First-principles data

- underdense amorphous InGaZnO<sub>4</sub> of density 4.75 g/cm³, O atom (bonded to 1 In and 2 Ga at 1.86 to 2.23 Å), quenched sample no. 5, free of defects: LAK on r2SCAN geometries (remark: such values missed their lab check; a learned potential made the glass) quadrupole coupling C_Q of ¹⁷O 4.48 MHz